DFT results

clean α-Al2O3(0001), etch step *Al + *OH + HCl(g) → *Al-Cl + H2O(g) (HCl turning OH into H2O; once the site has reacted with 1 HCl), A = 1.37 nm² per surface cell by r2SCAN+rVV10 -> aluminum-chlorine distance in the transition-state geometry, for the bond that forms 2.40 Å, oxygen-hydrogen distance in the transition-state geometry, for the bond that forms 1.64 Å, Cl-H separation at the saddle point (bond broken in the reaction) 1.38 Å, O–Al separation at the saddle point (shortest of 3 bonds broken in the reaction) 1.88 Å, O–Al separation at the saddle point (longest of 3 bonds broken in the reaction) 2.59 Å, lower bound on the magnitude of the transition-state imaginary frequency 129 cm-1
clean AlN(10-10), etch step *AlCl2 + Cl2(g) → *AlCl2-Cl + Cl (on 1 Al and 1 N) (Cl2 splitting its Cl-Cl bond; once the site has reacted with 2 Cl2), A = 0.93 nm² per surface cell by r2SCAN+rVV10 (remark: the saddle covers only a later part of the step) -> aluminum-chlorine distance in the transition-state geometry, for the bond that forms 2.69 Å, Cl···Cl separation in the transition state, a bond that is broken 4.53 Å, lower bound on the magnitude of the transition-state imaginary frequency 32 cm-1